Simulation summary

Task: estimate the PBEsol+D3(BJ) result for Rb2MgF2I2 (I4/mmm).
Answer: electron effective mass m* 0.36 m_e

Q: What does OFR2 give for tetragonal MgMnNZn₂ (P4/mmm, #123) (remark: not the ground state)?
A: The density of states N(E) averaged over approximately EF ± 0.2 eV is 0.380 states/eV per atom, the electron spin polarization in an energy window around EF is -32.46 % and the maximum spin magnetic moment on a single atom is 2.932 Bohr magnetons.